With r2SCAN+rVV10, we obtain for the band of the Si-O stretch of O bonded to Hf and Si (mixed with the Hf-O stretch of O bonded to Hf and Si; one mode per cell) at the reacting site after the step O-H* + Hf(MeCp)2Me(OMe) → O-Hf(MeCp)Me(OMe)* + MeCpH on OH-terminated α-cristobalite SiO$_2$(101) with 4.9 single Si-OH groups per nm² (1.6 nm² cell) (remark: such values missed their lab check in r2SCAN+rVV10; the product may have lower forms) a harmonic vibrational frequency of 1067 1/cm and a vibrational wavenumber in the harmonic approximation with hydrogen exchanged for deuterium of 1065 1/cm. With RPBE at r2SCAN's lattice, we obtain for Be on Si's site next to interstitial O in 4H-SiC (space group P63mc) (4H polytype, charge -1, Cs symmetry, local vibrational mode: the 3rd highest of 4, in a phonon gap) (remark: its lab check passed, but had no case like this) a harmonic frequency of 706 1/cm. Calculations on the band of the rock of GeH3 bonded to Ge (mixed with the rock of GeH3 bonded to Si; 2 modes per cell) at the reacting site after the step Ge2H6(g) → GeH3* + GeH3* (at the two atoms of one dimer (bare Si and bare Ge)) on Si(001)-(2×1) slab with the remaining surface sites passivated by hydrogen (2.4 nm² cell) with GGA-PBEsol (remark: the product may have lower forms) yield a harmonic vibrational frequency (intensity-weighted average) of 436 1/cm. With rev-vdW-DF2, we obtain for the band of the O-H stretch of OH bonded to Hf (one mode per cell) at the reacting site before the step O-H* + MoF6 → O-MoF5* + HF on hydroxylated monoclinic HfO2(-111), with 2.3 terminal OH and 2.3 bridging OH per nm² (1.3 nm² cell) (remark: such values missed their lab check in r2SCAN+rVV10; other bonds also changed, which the equation doesn't show) a harmonic vibrational frequency of 3683 1/cm. Calculations on the band of the bend of NH bonded to two Si (mixed with the antisymmetric Si-N stretch of NH bonded to two Si; the lower in wavenumber of 2 such; one mode per cell) at the reacting site after the step Ru(dmbd)(CO)3 → Ru(dmbd)(CO)2* + CO (dmbd = 2,3-dimethylbutadiene) on β-Si$_3$N$_4$(0001) with surface densities of 6.0 nm⁻² for NH$_2$ and 6.0 nm⁻² for NH (1.5 nm² cell) with r2SCAN+rVV10 (remark: such values missed their lab check in r2SCAN+rVV10; the product may have lower forms) yield a harmonic vibrational frequency of 1156 1/cm and a vibrational wavenumber in the harmonic approximation with hydrogen exchanged for deuterium of 1044 1/cm. Calculations on the band of the bend of OH bonded to Ga (mixed with the bend of OH bonded to two Zn; the lower in wavenumber of 2 such; one mode per cell) at the reacting site before the step O-H* + O-AlCl2* → (O)2AlCl* + HCl (earlier: AlCl3 monomer binds at O-H and loses Cl as HCl) on amorphous InGaZnO$_4$ surface with 6.9 OH groups per nm² (1.2 nm² cell) with GGA-PBEsol (remark: such values missed their lab check in r2SCAN+rVV10; one small patch, and a learned potential made the glass; other bonds also changed, which the equation doesn't show) yield a harmonic vibrational frequency of 813 1/cm. Calculations on the band of the Ru-F stretch of F bonded to Mo and Ru (mixed with the antisymmetric Mo-F stretch of F bonded to Mo and Ru; 3 modes per cell) at the reacting site after the step MoF6 → MoF5* + F* on clean Ru(0001) surface (1.0 nm² cell) with GGA-PBEsol (remark: such values missed their lab check in r2SCAN+rVV10; the product may have lower forms) yield a harmonic vibrational frequency (intensity-weighted average) of 343 1/cm. Calculations on the band of the antisymmetric C-H stretch of CH2 bonded to C and Ru (2 modes per cell) at the reacting site after the step Ru(dmbd)(CO)3 → Ru(dmbd)(CO)2* + CO (dmbd = 2,3-dimethylbutadiene) on hydroxylated α-Al2O3(0001), with 15.3 bridging OH per nm² (1.4 nm² cell) with rev-vdW-DF2 (remark: such values missed their lab check in r2SCAN+rVV10; the product may have lower forms) yield a harmonic vibrational frequency (intensity-weighted average) of 3066 1/cm. With r²SCAN, we obtain for a vacancy of Ge next to interstitial H in α-quartz GeO2 (space group P3121) (charge -3, C1 symmetry, local vibrational mode: the 3rd highest of 3, mostly of atoms other than the defect's H, in a phonon gap) (remark: its lab check passed, but had no case like this) a harmonic frequency of 800 1/cm, a harmonic mode frequency ω (72-site supercell, Brillouin zone sampled at one point) of 803 1/cm and a harmonic wavenumber after ¹⁶O → ¹⁸O isotopic substitution of one oxygen atom 1.05 Å from the defect's hydrogen of 766 1/cm.